Computed values

Crystal & System & Functional & Remark & Vertical level for charge 0 → +1 above the VBM of monolayer WSe$_2$ [eV] & Relaxation energy after the vertical transition from charge 0 to +1 [eV] & Total mass-weighted displacement, +1/0 [amu^½ Å] \\
\hline
interstitial hydrogen near the interface between amorphous HfO$_2$ and monolayer WSe$_2$ & at a depth of 0.4 Å inside the single-layer WSe$_2$ measured from interface 2, with 1 O bond(s) in the +1 charge state and 1 Hf bond(s) in the -1 charge state & HSE06+D3(BJ) & one site in one model; one charge is only metastable; its depth differs with its charge; this method missed its lab check; includes rebonding & 0.36 & 3.11 & 5.3 \\